Calculated properties

ZnGaInO$_4$ in P2/m, hafnium-vacancy pair (Hf$_\text{In}$–Vac$_\text{Ga}$), Ga and Zn ordered in rows, charge -1, spin 1/2, on the In site with 6 O at a mean 2.19 Å, about C1 symmetry, nucleus: Ga with 5 O at 1.80 to 2.17 Å, 2.17 Å from the atom with the most spin | DD-PBE0 on HSE06 geometries | ⁶⁹Ga quadrupole coupling constant -21.2 MHz | Voronoi spin population of the atom -0.005 electrons
clean β-Ga$_2$O$_3$(010) surface, C atom (in C5HF6O2; bonded to 3 F and C; C-F 1.33 to 1.35 Å, C-C 1.56 Å) of reacted hexafluoroacetylacetone (enol) (split into C5HF6O2 (on Ga and O) and H (on O)), θ = 0.73 nm⁻² | r2SCAN+rVV10 (remark: the surface is metastable, as it has a lower form; other products may be lower) | z coordinate relative to the highest non-hydrogen atom of the slab without adsorbate 2.5 Å
process e⁻ + Co(CO)(NO) → Co(CO) + NO⁻ (dissociative attachment, gas phase) | B2GP-PLYP-D3(BJ)//ωB97X-D3(BJ) (remark: not checked against measurements) | E$_{th}$ (thermochemical, 0 K) 1.86 eV
gaseous BH(OH), name: hydrido(hydroxo)boron | ωB97X-D3(BJ) | B partial atomic charge (Hirshfeld) 0.10 e | charge from Hirshfeld population analysis on the lone H bound to the central B -0.05 e | q$_{Hirshfeld}$(OH) -0.05 e | Hirshfeld spin on B 0.79 | Hirshfeld spin on the terminal H bound directly to the central B 0.09 | Hirshfeld spin population of the OH ligand 0.12
SiOCH model surface of methylated a-SiO$_2$ (2.8 Si-CH$_3$/nm², 1.4 OH/nm²), reaction OH* + FC6H4NH2 → C6H5FN* + H2O, 1.45 nm² supercell | ωB97M-V//r2SCAN+rVV10 (remark: r2SCAN+rVV10 missed its lab check on barriers; one patch of a glass that a learned potential made; the slab may have a lower form) | transition-state energy relative to the adsorbed state 1.87 eV | E$_{TS}$ relative to the separated reactants 0.88 eV
the gas-phase reaction TiI4 → TiI3 + I | PBE0-D3(BJ) (remark: not checked against measurements) | enthalpy change for the reaction at 298 K 229.2 kJ/mol | molar reaction entropy at 298 K, 1 bar 152 J/(mol K)
polar orthorhombic (Pca21) ZrO2 with Se on 6.25% of the anion sites, at zero stress, Zr$_{32}$O$_{60}$Se$_4$ supercell without domain walls, tensor axes: 1 long axis, 3 along P (P = 0 in fluorite) | r2SCAN+rVV10 | e33 (clamped-ion) 0.43 C m⁻² | e33, ionic part -2.44 C m⁻² | unrelaxed-ion elastic constant C33 373 GPa
a-Al$_2$O$_3$ (7.2 OH/nm²), reaction [C5H7O2]* + Mo(NMe2)4 → NMe2* + [C5H7O2]Mo(NMe2)3* (Mo(NMe2)4 = tetrakis(dimethylamido)molybdenum) at a full inhibitor layer of acetylacetone (enol) (bound by Hacac + OH* → C5H7O2* + H2O; 3.6 per nm²), 1.11 nm² slab cell, gas phase at 10 Pa | transition-state theory on optB88-vdW//r2SCAN+rVV10 (remark: not checked against measurements; a higher saddle may lie on the way; from a constrained structure, not a true saddle; in the adsorbed product the ligand only bridges to the surface; one patch of a glass that a learned potential made; the product can fall back, so it assumes a further step that takes 1 s; the slab has a lower form; with estimated vibrations) | log10 of the net rate per site in s⁻¹ at 150 °C, ignoring competing reactions -30.6 | log10 of the net rate per site in s⁻¹ at 250 °C, ignoring competing reactions -28.3 | log10 of the net rate per site in s⁻¹ at 350 °C, ignoring competing reactions -26.7
Si in place of one Co atom in the top plane of the Co/Si-terminated CoSi2(110) surface | r2SCAN+rVV10 on rescaled rev-vdW-DF2 geometries (remark: the same calculation in rev-vdW-DF2 missed its lab check on pure metals) | E$_f$(Si_Co) vs. solid Si and FM bulk Co 0.43 eV | ΔE$_{seg}$ (this site minus the equivalent site at 3.8 Å depth) -1.43 eV
monoclinic HfO$_2$, nitrogen-silicon pair (N$_\text{O}$–Si$_\text{Hf}$), charge +2, spin 1/2, on the O site with 3 Hf at a mean 2.08 Å, about C1 symmetry, nucleus: O with 3 Hf at 2.04 to 2.12 Å, 2.61 Å from the atom with the most spin | PBEsol on HSE06 geometries | ¹⁷O hyperfine coupling (A$_{xx}$ + A$_{yy}$ + A$_{zz}$)/3 -14.2 MHz | ¹⁷O anisotropic HFCC A$_{aniso}$ (A∥ = A$_{iso}$ + 2A_aniso) -4.21 MHz | oxygen-17 quadrupole coupling constant (QCC) -0.93 MHz | Voronoi spin population of the atom 0.029 electrons
single Hf atom on freestanding 1T-SnS$_2$ monolayer with one S vacancy in the top S layer | rev-vdW-DF2 on r2SCAN+rVV10 geometries (remark: not checked against measurements; may not be converged; the highest hop lies on one face, not in the crossing; a lower state that displaces an atom of the sheet isn't counted) | energy barrier for passing through the monolayer from its lowest-energy site 3.14 eV
interstitial carbon at the (011) twin boundary in NiSi (MnP structure type), 1 solute atom per 0.66 nm² | RPBE (remark: not checked against measurements) | Rice-Wang change in work of separation per solute atom, solute at its most stable site on either fracture surface (negative if embrittling) -1.08 eV
hydroxylated rutile SnO$_2$(110) with 4.7 terminal OH and 4.7 bridging OH per nm², reaction O-H* + InCl3 → O-InCl2* + HCl (first ligand exchange), 1.29 nm² surface cell | rev-vdW-DF2//r2SCAN+rVV10 (remark: r2SCAN+rVV10 missed its lab check on barriers; other bonds change too; sensitive to the slab's thickness) | forward reaction barrier from the adsorbed state 0.93 eV | E$_{TS}$ relative to separated reactants -0.43 eV | E$_a$,rev (from adsorbed products) 0.05 eV | energetic span of the reaction path, desorption included (largest rise from any state to a later one) 1.11 eV
amorphous Si4O5N2, one triplet O2 molecule | r2SCAN on r2SCAN+rVV10 geometries (remark: not checked against measurements; a learned potential made the glass; the search can miss sites where the gas takes an electron or reacts) | activation energy for permeation, from the gas phase to the top of the easiest path through the glass (median of 5 cells) 1.50 eV | diffusion energy barrier ΔE$_{diff}$ (top of the easiest pathway through the glass, with the lowest-energy site as zero), median value for 5 cells 1.58 eV
gaseous WCp(CO), name: carbonyl(cyclopentadienyl)tungsten | binary-encounter-Bethe (BEB) theory on Hartree-Fock orbitals with an ωB97M-V threshold (remark: not checked against measurements; Hartree-Fock's electronic state may differ from DFT's; a ground state's spin is unsure) | Maxwellian-averaged ionization rate coefficient at an electron temperature of 2 eV 1.2e-15 m³/s | Maxwellian-averaged ionization rate coefficient at an electron temperature of 3 eV 6.6e-15 m³/s | Maxwellian-averaged ionization rate coefficient at an electron temperature of 5 eV 3.2e-14 m³/s | Maxwellian-averaged ionization rate coefficient at an electron temperature of 10 eV 1.4e-13 m³/s
a stack of MoSe2, WSe2 and WSe2 (bottom to top) in AbA CaC BcB stacking, sites lettered from the bottom, anions in capitals, strained to a common lattice | DFT (LDA) (remark: not checked against measurements) | vacuum-aligned VBM (upper-side vacuum) -5.054 eV | E$_C$ − E$_{vac}$,top -4.007 eV
zinc blende Al0.75Sc0.25N with Zn on 4.17% of the cation sites and O on 4.17% of the anion sites, stress-free, one quasi-random Al34Sc12Zn2N46O2 cell | HSE06 on r2SCAN+rVV10 geometries (remark: not checked against measurements) | energy relative to the wurtzite phase 100.7 meV per formula unit
gas-phase reaction Mo(OEt)6 + H2O → Mo(OH)(OEt)5 + EtOH | r2SCAN-D4//PBE0-D3(BJ) (remark: not checked against measurements) | ΔH(298 K) of reaction 24.4 kJ/mol
H-terminated Si(100)-(2×1), one H per dimer atom, etch step (*Si)2(*SiH)SiH + HF(g) + HF(g) → (*Si)2(*SiH)SiF + HF(g) + H2(g) (HF replacing H, with a second HF as the proton's relay), 1.18 nm² surface cell | r2SCAN+rVV10 | r(Si-F) at the TS, bond formed 2.04 Å | r(F-H) at the TS, bond formed 1.10 Å | H-H distance at the transition state (a bond that the reaction forms) 0.91 Å | F-H distance at the transition state, a bond that the reaction breaks, shorter of two 1.18 Å | r‡(F-H), longer of two cleaved bonds 1.28 Å | Si-H separation at the saddle point (bond broken in the reaction) 1.70 Å
gaseous Mo(CO)(PH3), name: carbonyl(phosphine)molybdenum | ωB97M-V without VV10//ωB97X-D3(BJ) (remark: a ground state's spin is unsure) | μ$_{tot}$ 4.93 D
B-Ta2O5 in C2/c, Pt on Ta's site | hybrid DFT (HSE06) (remark: not converged with the cell's size; spin-orbit coupling matters here, and is left out; less sure for a partly filled d or f shell; the carriers may be the host's own; a charge may not be stable; the host's gap is unsure) | ε(3+/2+) − E$_v$ 0.34 eV | E$_c$ − ε(3+/2+) 4.42 eV
gas-phase CO⁺ formation via e⁻ + Cu(CO)3 → Cu(CO)2 + CO⁺ + 2e⁻ | r2SCAN-D4//ωB97X-D3(BJ) (remark: not checked against measurements) | E$_{th}$ (thermochemical, 0 K) 15.07 eV
the aqueous cleavage of the Si-H bond of Si(OH)2F-H by F⁻, 3 further explicit waters, etchant at 1 mol/L, associative path | r2SCAN-D4/SMD//B3LYP-D4 (remark: this method missed its lab check; the change with temperature is unreliable) | log₁₀(k$_{TST}$/s⁻¹) per bond (80 °C, [etchant] = 1 M) 2.9
one added water molecule (whole or as two hydroxyls) in amorphous In-Ga oxide (In:Ga = 3:1), at a site beside a void where it rests at charge 0 as two hydroxyls, with O bonded to Ga at 2.17 Å, In at 2.21 Å, In at 2.29 Å, and O bonded to In at 2.16 Å, In at 2.19 Å, In at 2.35 Å, Fermi level at the conduction band minimum, against water vapour | HISS (remark: a learned potential made the glass; not checked against measurements, and a related check on crystals missed; without dispersion; one site in one model) | energy of formation for charge state 0 -1.42 eV
gaseous GeMe2(SiH3), name: dimethyl(silyl)germanium | ωB97M-V//ωB97X-D3(BJ) | Ge 4p component of the MO emptied upon vertical ionization 69 % | H 1s component of the MO emptied upon vertical ionization 11 % | Ge 4s component of the MO emptied upon vertical ionization 8 % | C 2p component of the MO emptied upon vertical ionization 4 % | root-mean-square orbital radius r$_{rms}$ of the electron removed by vertical ionization 1.9 Å
a-InGaZnO (In:Ga:Zn = 1:1:2), O atom (of those within 4 Å) whose 1s level changes most at an O vacancy holding one H (charge +1) | LAK ΔSCF on r2SCAN geometries (remark: not checked against measurements; a learned potential made the glass; some sites include a lasting rearrangement of the glass) | dispersion (1 s.d.) of oxygen 1s core-level shifts among 17 sites 0.44 eV
gaseous methoxytrimethylsilane (SiMe3(OMe)), C atom (bonded to 3 H and Si; one of 3 alike), molecule in isolation | r2SCAN on r2SCAN+rVV10 geometries | ground-state Bader charge of C -0.69 e | Bader charge of C with the core hole (hole charge included) -1.38 e | max–min spread in initial-state C 1s chemical shifts among like atoms 0.06 eV
gas-phase reaction Si(OEt)4 + H2O → Si(OH)(OEt)3 + EtOH | ωB97M(2)//PBE0-D3(BJ) (remark: not checked against measurements) | ΔH(298 K) of reaction 6.1 kJ/mol
gas-phase reaction MoO2Br2 + SiF(OH)(OSiH3)2 → MoO(OSiF(OSiH3)2)(OH)Br2, second reactant: a molecular model of a silanol beside a fluoride; surface modeled: silica | ωB97M-V//ωB97X-D3(BJ) (remark: not checked against measurements) | H(TS) − H(separated reactants) at 298 K on the singlet (S = 0) surface 62.3 kJ/mol
Sr2ZrO4 in P42/ncm | r2SCAN+rVV10 with PBEsol's Born charges and ε∞ | static dielectric constant (at 0 K) 21.7
gas-phase process Pt(CO)$_3$(PH$_3$)⁻ → Pt(CO)$_2$(PH$_3$)⁻ + CO (parent anion made up of loosely bound fragments) | ωB97M-V//ωB97X-D3(BJ) (remark: not checked against measurements) | energy change on dissociation at 0 K 0.70 eV
InGaZnO4 (R3m) with W on 11.1% of the Zn sites (1.4×10²¹ cm⁻³), crystal with Ga and Zn in separate layers, periodic array of neutral dopants, at the undoped r2SCAN lattice, site symmetry m, no spin-orbit coupling | DFT (r2SCAN) (remark: not checked against measurements) | mean energy of the lowest majority-spin W d level in the conduction band (above the valence band edge) 2.43 eV | bottom of the lowest majority-spin W d level in the conduction band (above the valence band edge) 2.40 eV | top of the lowest majority-spin W d level in the conduction band (above the valence band edge) 2.46 eV | occupation of the lowest majority-spin W d state in the CB 100 % | share on W of the lowest majority-spin W d level in the conduction band 71 %